Simulation summary

When monoclinic Rb3K3CrCl8 (C2/m, no. 12) is calculated with r²SCAN+U+rVV10, the μ0M is 0.094 T.